Within ωB97M-V/SMD//B3LYP-D4, the second transition state in the aqueous cleavage of the Si-N bond of Si(NHSiH3)F2-NHSiH3 (a cluster model of silicon nitride) by F⁻ with NH4⁺ (3 further explicit waters, etchant at 1 mol/L, its parts already together, associative path; at this point: H transfer) is found to have a Si-N Wiberg bond order (bond to the leaving group) of 0.59, an intrinsic atomic orbital charge on the central Si of 1.93 e and an intrinsic atomic orbital charge on the leaving N of -1.04 e.

Within ωB97M-V/SMD//B3LYP-D4, the third intermediate in the aqueous cleavage of the Si-N bond of Si(NH2)F2-N(SiH3)2 (a cluster model of silicon nitride) by OH⁻ with N(CH3)4⁺ (3 further explicit waters, etchant at 1 mol/L, its parts already together, associative path; at this point: adduct) is found to have a Si-N Wiberg bond order (bond to the leaving group) of 0.38, an intrinsic atomic orbital charge on the central Si of 1.86 e and an intrinsic atomic orbital charge on the leaving N of -1.13 e.

Within ωB97M-V/SMD//B3LYP-D4, the initial intermediate of Si-N bond cleavage by H₂O in the silicon nitride cluster Si(OH)$_3$-NHSi(NH$_2$)$_3$ in water (3 further explicit waters, in pure water, associative path; at this point: adduct) is found to have a Si-N Wiberg bond order (bond to the leaving group) of 0.70, an intrinsic atomic orbital charge on the central Si of 1.82 e and an intrinsic atomic orbital charge on the leaving N of -1.19 e.

the second transition state for cleavage of the Si-N bond in the silicon nitride cluster model Si(NH$_2$)(OH)$_2$-N(SiH$_3$)$_2$ by aqueous H$_2$F$_3$⁻ (3 further explicit waters, etchant at 1 mol/L, associative path; at this point: Si-F forms and H transfer) was studied in ωB97M-V/SMD//B3LYP-D4, where its Si-N Wiberg bond order (bond to the leaving group) equals 0.64, its intrinsic atomic orbital charge on the central Si equals 1.83 e, its intrinsic atomic orbital charge on the leaving N equals -1.34 e and its Si-F Wiberg bond order (forming bond) equals 0.18.

Within ωB97M-V/SMD//B3LYP-D4, the third transition state for Si–N bond breaking in silicon nitride wet etching by aqueous OH⁻ (cluster model Si(NH$_2$)$_3$-NH$_2$) (1 further explicit water, etchant at 1 mol/L, associative path; at this point: Si-N breaks) is found to have a Si-N Wiberg bond order (bond to the leaving group) of 0.13, an intrinsic atomic orbital charge on the central Si of 1.77 e and an intrinsic atomic orbital charge on the leaving N of -0.86 e.

Within ωB97M-V/SMD//B3LYP-D4, the first transition state in the aqueous cleavage of the Si-N bond of Si(NH2)2-NH in the ring Si(NH2)2NH(SiH2NH)3 (a cluster model of silicon nitride) by HF with H3O⁺ (3 further explicit waters, etchant at 1 mol/L, its parts already together, associative path; at this point: Si-O forms) is found to have a Si-N Wiberg bond order (bond to the leaving group) of 0.85, an intrinsic atomic orbital charge on the central Si of 1.76 e, an intrinsic atomic orbital charge on the leaving N of -1.19 e and a Si-O Wiberg bond order (forming bond) of 0.14.

Within ωB97M-V/SMD//B3LYP-D4, the second transition structure in the reaction where H$_3$PO$_4$ cleaves the Si–N bond of Si(NH$_2$)$_2$(OH)–NHSiH$_3$ (a molecular model of silicon nitride) in water (1 further explicit water, etchant at 1 mol/L, associative path; at this point: 2 H transfers) is found to have a Si-N Wiberg bond order (bond to the leaving group) of 0.78, an intrinsic atomic orbital charge on the central Si of 1.77 e and an intrinsic atomic orbital charge on the leaving N of -1.18 e.